When an O atom (bonded to 1 In, 1 Ga and 1 Zn; 3.20 Å from the defect) at an O vacancy holding one H (charge -1; as H on metal; the missing O was bonded to 1 Ga and 3 Zn; nearest metals Ga at 1.7 Å, Zn at 1.8 Å, Zn at 2.1 Å, Ga at 3.7 Å and In at 3.7 Å) in reduced-density amorphous InGaZnO4 (ρ = 4.75 g cm⁻³) is calculated with HSE06 on r2SCAN geometries (remark: such values missed their lab check; a learned potential made the glass; it may ionize in a larger cell; metals trap two of the electrons, and in HSE06 such forms are almost never as stable as charge +1), the ¹⁷O C_Q is 5.56 MHz.